Simulation summary

In2TlAl2Sb5 (indium thallium aluminum antimonide) (#44) by SCAN+rVV10 => volume 32.4 Å³ per atom